First-principles data

DFT (PBEsol) gives monoclinic O$_2$Si in C2/c, #15 (under biaxial strain of +1.6% in the (010) plane) a mean electron effective mass of 0.55 m_e. When O2Si (amorphous) is measured, the electron mass is 0.5 m_e (film, tunnelling effective mass, thermally grown thin oxide, Fowler-Nordheim tunnelling).
PBE+D3(BJ) predicts that portlandite (CaH$_2$O$_2$) has a mean electron effective mass of 0.48 m_e.
DFT (r2SCAN) predicts that orthorhombic Cl$_3$CsCu$_2$ in Cmcm, #63 (under biaxial strain of +1.6% in the (001) plane) has a mean electron effective mass of 0.43 m_e.
DFT (PBE) gives monoclinic AlGa$_2$N$_4$Sc in Pm, #6 (+2% uniaxial strain parallel to [010]) a mean electron effective mass of 0.26 m_e.
DFT (PBEsol) predicts that monoclinic CdS$_2$Zn in Cm, #8 has a mean electron effective mass of 0.14 m_e.
DFT (PBE) predicts that CaB2SnO6 in R-3 (at 16 GPa) has a mean electron effective mass of 0.77 m_e.
DFT (PBE) gives tetragonal CaO$_6$SnZr$_2$ in P4/mmm, #123 a mean electron effective mass of 0.71 m_e.
DFT (PBEsol) predicts that hexagonal CuLiNa$_2$S$_2$ in P$\bar{6}$m2, #187 has a mean electron effective mass of 0.14 m_e.
DFT (PBE) predicts that monoclinic CuF$_4$Na$_2$ in P2$_1$/c, #14 (under uniaxial strain of +3% in the [010] direction, other dimensions fixed) (remark: doubtful) has a mean electron effective mass of 5.36 m_e.
DFT (PBEsol) predicts that monoclinic Al$_2$GaIn$_5$N$_8$ in Cm, #8 (-3.6% (001) biaxial strain, out-of-plane dimension fixed) has a mean electron effective mass of 0.12 m_e.
DFT (PBE) gives cubic AgBr in Fm$\bar{3}$m, #225 (fixed AgCl cell) a mean electron effective mass of 0.19 m_e. In experiments on unstrained AgBr (Fm-3m), the electron mass is 0.289 m_e.
rSCAN predicts that rhombohedral Al$_2$LaLuO$_6$ in R32, #155 (under biaxial strain of +2.4% in the (0001) plane) has a mean electron effective mass of 1.81 m_e.